Relaxed structures from a DFT study of a vacancy of Ga next to interstitial H in GaP (F-43m)

They can include metastable forms, forms that only their symmetry keeps from distorting, and reference structures, such as a clean host or a free molecule. Many lattices were held, and may come from another functional. Learned potentials proposed many of the starting structures, and made any amorphous part.

A supercell with the defect (107 Ga, 1 H and 108 P atoms, net moment 2 μB), relaxed in HSE06:
216
Lattice="0 0 16.3558 0 16.3559 0 -16.3559 0 0" pbc="T T T"
Ga -8.179 2.724 0.002
Ga -10.903 5.449 0.003
Ga -5.456 5.454 0
Ga -13.628 8.179 0.001
Ga -8.18 8.18 0.002
Ga -2.728 8.182 0
Ga -16.354 10.905 0.002
Ga -10.905 10.91 0.006
Ga -5.454 10.906 0.002
Ga -8.184 13.632 0.006
Ga -2.723 13.628 0.003
Ga -13.624 13.662 0.048
Ga -10.935 16.351 0.047
Ga -5.453 16.354 0.001
P -15.086 1.456 1.269
P -9.538 1.361 1.365
P -4.09 1.363 1.363
P -12.264 4.084 1.368
P -6.815 4.087 1.363
P -1.379 4.105 1.356
P -14.993 6.815 1.363
P -9.541 6.814 1.364
P -4.095 6.821 1.361
P -12.266 9.541 1.365
P -6.818 9.544 1.364
P -1.361 9.541 1.363
P -14.99 12.264 1.366
P -9.545 12.271 1.369
P -4.088 12.267 1.364
P -12.297 15.024 1.442
P -6.815 14.992 1.365
P -1.358 14.99 1.368
H -14.269 0.64 2.084
Ga -2.723 0.002 2.724
Ga -10.937 2.677 2.732
Ga -5.453 2.724 2.728
Ga -0.035 2.761 2.743
Ga -13.631 5.449 2.724
Ga -8.187 5.441 2.725
Ga -2.736 5.461 2.727
Ga -16.354 8.179 2.728
Ga -10.904 8.177 2.728
Ga -5.456 8.181 2.726
Ga -13.624 10.907 2.732
Ga -8.181 10.906 2.73
Ga -2.715 10.913 2.725
Ga -10.917 13.643 2.732
Ga -5.451 13.63 2.727
Ga -16.308 13.662 2.732
Ga -8.181 16.35 2.732
P -12.301 1.281 4.055
P -6.815 1.361 4.09
P -1.358 1.358 4.092
P -14.988 4.084 4.092
P -9.558 4.069 4.085
P -4.087 4.087 4.089
P -12.268 6.811 4.088
P -6.818 6.809 4.088
P -1.361 6.813 4.089
P -14.991 9.541 4.089
P -9.539 9.538 4.091
P -4.083 9.544 4.088
P -12.259 12.261 4.097
P -6.811 12.265 4.091
P -1.344 12.284 4.085
P -14.912 15.026 4.056
P -9.535 14.985 4.097
P -4.085 14.994 4.088
Ga -13.623 2.677 5.419
Ga -10.907 5.442 5.448
Ga -13.624 13.644 5.438
Ga -2.716 13.633 5.449
Ga -16.308 16.35 5.42
Ga -10.918 16.35 5.438
Ga -8.184 2.72 5.45
Ga -2.723 2.723 5.453
Ga -16.353 5.449 5.453
Ga -5.452 5.449 5.451
Ga -13.628 8.177 5.452
Ga -8.178 8.174 5.452
Ga -2.723 8.178 5.451
Ga -16.35 10.91 5.45
Ga -10.901 10.9 5.455
Ga -5.448 10.904 5.452
Ga -8.174 13.627 5.455
Ga -5.451 16.354 5.452
P -14.991 1.36 6.818
P -9.545 1.357 6.811
P -4.088 1.361 6.815
P -12.27 4.069 6.798
P -6.818 4.086 6.812
P -1.361 4.087 6.815
P -14.992 6.814 6.814
P -9.543 6.81 6.813
P -4.089 6.815 6.813
P -12.265 9.538 6.817
P -6.814 9.539 6.814
P -1.36 9.544 6.812
P -14.987 12.271 6.811
P -9.537 12.264 6.818
P -4.083 12.269 6.812
P -12.259 14.985 6.821
P -6.812 14.991 6.817
P -1.344 14.997 6.798
Ga -2.715 0.001 8.169
Ga -16.354 2.724 8.176
Ga -10.905 2.72 8.172
Ga -5.454 2.724 8.176
Ga -13.631 5.441 8.169
Ga -8.179 5.449 8.176
Ga -2.726 5.452 8.175
Ga -16.354 8.18 8.176
Ga -10.904 8.174 8.178
Ga -5.451 8.177 8.177
Ga -13.626 10.907 8.175
Ga -8.176 10.902 8.18
Ga -2.723 10.905 8.177
Ga -16.35 13.632 8.171
Ga -10.901 13.627 8.181
Ga -5.448 13.63 8.178
Ga -13.624 16.35 8.175
Ga -8.181 16.352 8.175
P -12.266 1.361 9.541
P -6.818 1.361 9.537
P -1.361 1.362 9.54
P -14.992 4.087 9.54
P -9.543 4.086 9.538
P -4.091 4.089 9.537
P -12.267 6.809 9.537
P -6.816 6.815 9.539
P -1.363 6.817 9.537
P -14.992 9.544 9.537
P -9.541 9.539 9.542
P -4.088 9.542 9.539
P -12.265 12.265 9.544
P -6.813 12.267 9.542
P -1.36 12.269 9.538
P -14.991 14.992 9.541
P -9.539 14.991 9.544
P -4.083 14.993 9.537
Ga -10.904 -0.002 10.905
Ga -5.456 0 10.9
Ga -13.628 2.724 10.903
Ga -8.18 2.724 10.902
Ga -2.728 2.726 10.899
Ga -10.905 5.449 10.903
Ga -5.453 5.452 10.902
Ga 0 5.454 10.899
Ga -13.63 8.181 10.9
Ga -8.179 8.177 10.904
Ga -2.726 8.179 10.902
Ga -16.354 10.906 10.902
Ga -10.904 10.904 10.907
Ga -5.451 10.905 10.904
Ga -13.628 13.63 10.905
Ga -8.178 13.63 10.907
Ga -2.723 13.631 10.903
Ga -16.354 16.354 10.903
P -14.993 1.363 12.266
P -9.541 1.361 12.268
P -4.095 1.364 12.26
P -12.267 4.087 12.268
P -6.818 4.089 12.265
P -1.367 4.093 12.261
P -14.995 6.821 12.261
P -9.543 6.815 12.267
P -4.091 6.817 12.265
P -12.267 9.544 12.273
P -6.816 9.542 12.267
P -1.363 9.544 12.265
P -14.991 12.267 12.268
P -9.543 12.269 12.272
P -4.089 12.269 12.267
P -12.268 14.994 12.27
P -6.818 14.993 12.273
P -1.361 14.993 12.268
Ga -13.631 0.002 13.633
Ga -8.187 0.001 13.64
Ga -2.736 -0.001 13.62
Ga -10.903 2.723 13.632
Ga -5.456 2.726 13.628
Ga -0.003 2.729 13.62
Ga -13.629 5.462 13.62
Ga -8.18 5.452 13.629
Ga -2.728 5.454 13.627
Ga -10.905 8.178 13.633
Ga -5.453 8.18 13.63
Ga 0 8.182 13.628
Ga -13.631 10.913 13.641
Ga -8.179 10.905 13.632
Ga -2.726 10.906 13.63
Ga -16.353 13.629 13.632
Ga -10.907 13.633 13.639
Ga -5.452 13.631 13.633
P -12.264 1.358 14.997
P -6.815 1.362 14.994
P -1.379 1.37 14.977
P -15 4.105 14.977
P -9.541 4.087 14.994
P -4.095 4.092 14.989
P -12.267 6.813 14.995
P -6.818 6.817 14.992
P -1.366 6.821 14.989
P -14.992 9.541 14.994
P -9.543 9.544 14.996
P -4.091 9.544 14.992
P -12.27 12.284 15.012
P -6.818 12.269 14.996
P -1.361 12.267 14.994
P -14.988 14.99 14.998
P -9.557 14.997 15.012
P -4.087 14.993 14.995
Ga -13.613 2.761 16.32
Ga -0.035 16.338 16.321
Ga -2.735 2.729 16.353
Ga -0.003 5.461 16.353
